{"compound": "zircon-type hafnium(IV) silicate", "system": "cobalt substitutional on hafnium (CoHf), charge -2, spin 3/2, about Cs symmetry, nucleus: Co with 6 O at 2.05 to 2.33 Å, part of the defect and with the most spin", "method": "r2SCAN on HSE06 geometries", "remark": "not checked against measurements", "cobalt-59 electric quadrupole coupling constant eQV_zz/h [MHz]": -74.1}
{"compound": "c-boron nitride", "system": "cobalt substitutional on boron (CoB), charge +1, spin 1/2, about Cs symmetry, nucleus: Co with 4 N at 1.74 to 1.75 Å, part of the defect and with the most spin", "method": "DD-PBE0 on HSE06 geometries", "remark": "not checked against measurements", "cobalt-59 electric quadrupole coupling constant eQV_zz/h [MHz]": -114}
{"compound": "InGaZnO₄ (indium gallium zinc oxide)", "space_group": "P2/m", "system": "cobalt substitutional on gallium (CoGa), Ga and Zn ordered in rows, charge -1, spin 3/2, about Cs symmetry, nucleus: Co with 5 O at 2.00 to 2.26 Å, part of the defect and with the most spin", "method": "PBEsol on HSE06 geometries", "remark": "not checked against measurements", "cobalt-59 electric quadrupole coupling constant eQV_zz/h [MHz]": -72.4}